When As on Si's site next to interstitial C in diamond cubic Si (space group Fd-3m) (charge 0, spin 1/2, about Cs symmetry, nucleus: Si with 4 Si at 2.32 to 2.36 Å, 3.32 Å from the atom with the most spin, mean of 2 alike) is calculated with DD-PBE0 on HSE06 geometries (remark: sensitive to the k-mesh), the net spin on the atom (in its Voronoi cell) is 0.035 electrons.

When a B dopant on a Si site in 4H-SiC (4H polytype, charge 0, spin 1/2, on the hexagonal site of Si, about Cs symmetry, nucleus: C with 4 Si at 1.88 to 1.89 Å, 2.96 Å from the atom with the most spin) is calculated with r2SCAN on HSE06 geometries, the net spin on the atom (in its Voronoi cell) is 0.042 electrons.

We ran PBEsol on HSE06 geometries on interstitial Si in alpha-quartz SiO2 (space group P3221) (charge +1, spin 1/2, about C1 symmetry, nucleus: Si with 2 O at 1.61 to 1.85 Å and 1 Si at 2.30 Å, part of the defect and with the most spin) (remark: the state is in doubt) and found that its net spin on the atom (in its Voronoi cell) is 0.546 electrons.

We ran PBEsol on HSE06 geometries on a Ru dopant on a Hf site in monoclinic HfO2 (space group P21/c) (charge -1, spin 1/2, about C1 symmetry, nucleus: Hf with 7 O at 2.04 to 2.25 Å, 3.32 Å from the atom with the most spin) and found that its net spin on the atom (in its Voronoi cell) is 0.002 electrons.

We ran PBEsol on HSE06 geometries on a C dopant on a N site complexed with a C dopant on a Si site in beta-Si3N4 (charge +2, spin 1/2, on the N site with 3 Si at a mean 1.73 Å, about Cs symmetry, nucleus: Si with 4 N at 1.71 to 1.80 Å, 4.1 Å from the atom with the most spin, mean of 2 alike) and found that its net spin on the atom (in its Voronoi cell) is 0.006 electrons.